We ran r2SCAN+rVV10 on a freestanding ZrO2 membrane with (010) faces and 6 cation layers, derived from the polar oIII polymorph (Pca2_1) (polar axis [001], H2O-covered surfaces (1 H2O/27 Å² each)) (remark: not checked against measurements; the bare film is only metastable; sensitive to the arrangement of H) and found that its IE shift vs. bare film (from bulk Ev, avg. of both faces) is -0.74 eV.